Ti$_{2}$Co$_{2}$NiSi$_{4}$ in P$\bar{3}$m1, #164, Cu atom occupying a Co lattice site (CuCo), 25% Cu by HSE06 (remark: doubtful: the average over energy may be far from the value at the Fermi level itself, and can even change the other way) -> density of states within about 0.4 eV of the Fermi level 0.263 states/eV per atom
SnSi$_{6}$C$_{2}$Ge$_{5}$ in P1, #1, As atom occupying a Ge lattice site (AsGe) (site 1 of 5), 1 in 10 by r2SCAN -> density of states within about 0.4 eV of the Fermi level 0.130 states/eV per atom
BaSrCaTcO$_{6}$ in I$\bar{4}$, #82 by r2SCAN -> density of states within about 0.4 eV of the Fermi level 0.560 states/eV per atom, energy of mixing from Ba2CaTcO6 and Sr2CaTcO6 in the I4/m structure 8.054 meV/atom
SrPdAs in P63/mmc, Ag substituting for Pd, 1 in 8 by HSE06 (remark: doubtful) -> density of states within about 0.4 eV of the Fermi level 0.327 states/eV per atom
Au$_{5}$InGe in P4/mmm, #123 by SG4 -> density of states within about 0.4 eV of the Fermi level 0.323 states/eV per atom
TiMo3S8 in Pmm2, neutral O interstitial, 24-atom cell by rVV10 -> density of states within about 0.4 eV of the Fermi level 0.251 states/eV per atom
Ca$_{2}$Cu$_{3}$InGa$_{4}$ in P$\bar{4}$m2, #115, neutral In antisite on the Ca site (InCa), 30-atom cell by r2SCAN -> density of states within about 0.4 eV of the Fermi level 0.385 states/eV per atom
Sn$_{3}$Sb$_{2}$As in I4/mmm, #139 by HSE03 -> density of states within about 0.4 eV of the Fermi level 0.404 states/eV per atom
Sc$_{8}$CN$_{3}$S$_{3}$ in R$\bar{3}$m, #166, neutral S antisite on the C site (SC), 60-atom cell by r2SCAN -> density of states within about 0.4 eV of the Fermi level 0.342 states/eV per atom
Pd5AuAs in P4/mmm, In substituting for Pd (11-fold site), 1 in 20 by BEEF-vdW -> density of states within about 0.4 eV of the Fermi level 0.472 states/eV per atom
ZrPdAs in P31m, Hf substituting for Zr, 1 in 9 by PBEsol -> density of states within about 0.4 eV of the Fermi level 0.579 states/eV per atom
W$_{2}$Mo$_{4}$C$_{5}$Si in P3m1, #156, Sb atom occupying a Si lattice site (SbSi), 1 in 4 by PBEsol -> density of states within about 0.4 eV of the Fermi level 0.385 states/eV per atom
HfZrGa2 in Cc, Si substituting for Ga (next to 2 Ga, 3 Hf and 4 Zr), 1 in 16 by BEEF-vdW -> density of states within about 0.4 eV of the Fermi level 0.570 states/eV per atom
B2 cobalt monosilicide, Re atom occupying a Co lattice site (ReCo), 1 in 16 by r2SCAN -> density of states within about 0.4 eV of the Fermi level 0.344 states/eV per atom, spin polarisation near the Fermi level -29.20 %, net spin moment of the cell 13.3 μB, largest spin moment on one atom 0.990 μB
SrHgSn in Cmc21 by PBEsol -> density of states within about 0.4 eV of the Fermi level 0.176 states/eV per atom
La2InGe in Amm2, neutral Ge vacancy, 28-atom cell by HSE06 -> density of states within about 0.4 eV of the Fermi level 0.784 states/eV per atom
SrLaGa$_{2}$ in P$\bar{1}$, #2, In atom occupying a Ga lattice site (InGa) (8-fold site), 1 in 16 by AM05 -> density of states within about 0.4 eV of the Fermi level 0.867 states/eV per atom
Cu$_{2}$SnTe$_{3}$ in Imm2, #44, Hg atom occupying a Cu lattice site (HgCu), 1 in 10 by HSE06 -> density of states within about 0.4 eV of the Fermi level 0.221 states/eV per atom
PuPt$_{2}$Si$_{2}$ in Cmme, #67, Sb atom occupying a Si lattice site (SbSi) (4-fold site), 1 in 12 by LDA (remark: not the ground state) -> density of states within about 0.4 eV of the Fermi level 1.803 states/eV per atom, spin polarisation near the Fermi level 72.74 %, net spin moment of the cell 31.74 μB
Sn3Te in P4/mmm, Pb substituting for Sn (next to 4 Sn and 2 Te), 1 in 24 by AM05 -> density of states within about 0.4 eV of the Fermi level 0.457 states/eV per atom
Ti$_{2}$VMo$_{2}$ in R$\bar{3}$m, #166, Nb atom occupying a Ti lattice site (Nb$_{Ti}$), 1 in 14 by HSE06 -> density of states within about 0.4 eV of the Fermi level 0.859 states/eV per atom
tetragonal Sr₂CoMoO₆ in I4/m by AM05 (remark: not the ground state) -> density of states within about 0.4 eV of the Fermi level 0.336 states/eV per atom, spin polarisation near the Fermi level -79.52 %, largest spin moment on one atom 2.584 μB
MgZr$_{3}$Ir$_{2}$NiAlGa in Pm, #6 by optB88-vdW -> density of states within about 0.4 eV of the Fermi level 0.594 states/eV per atom
SrRhAs in P6$_{3}$/mmc, #194, Y atom occupying a Sr lattice site (YSr), 1 in 8 by mBEEF -> density of states within about 0.4 eV of the Fermi level 0.718 states/eV per atom
MgHfZnCd in Pmmm, #47 by PBEsol -> density of states within about 0.4 eV of the Fermi level 0.418 states/eV per atom, energy of mixing from MgHfZn2 and MgHfCd2 in the P4/mmm structure 25.63 meV/atom
LaAg$_{4}$In$_{8}$ in C2/m, #12, Pt atom occupying an Ag lattice site (PtAg) (site 2 of 2), 25% Pt by BEEF-vdW -> density of states within about 0.4 eV of the Fermi level 0.364 states/eV per atom
AgIn$_{2}$Sn$_{2}$ in I4mm, #107, neutral vacant In site (VIn) (next to 4 Ag, 4 In and 4 Sn), 25-atom cell by r2SCAN -> density of states within about 0.4 eV of the Fermi level 0.411 states/eV per atom
Mg7Pt2Au2 in Imm2, Li substituting for Mg (next to 1 Au, 8 Mg and 3 Pt), 7.14% Li by HSE12 -> density of states within about 0.4 eV of the Fermi level 0.270 states/eV per atom
NbPd6Cu in P4/mmm by HSE03 -> density of states within about 0.4 eV of the Fermi level 0.549 states/eV per atom
Sc2TaV5Ru8 in I4/mmm by PBEsol -> density of states within about 0.4 eV of the Fermi level 1.216 states/eV per atom, shear modulus (Hill average) 99.24 GPa, Young's modulus (Hill average) 261.8 GPa, highest zone-centre vibration of the computed cell 322.4 cm⁻¹, energy of mixing from ScV3Ru4 and ScTa3Ru4 in the P4/mmm structure 7.489 meV/atom, Poisson's ratio (Hill average) 0.319
Hf4Co7Si6 in Im-3m, Al substituting for Co (6-fold site), 1 in 14 by PBEsol -> density of states within about 0.4 eV of the Fermi level 0.583 states/eV per atom
CaMgSn$_{6}$ in P4/mmm, #123, neutral vacant Ca site (VCa), 32-atom cell by r²SCAN+SOC -> density of states within about 0.4 eV of the Fermi level 0.436 states/eV per atom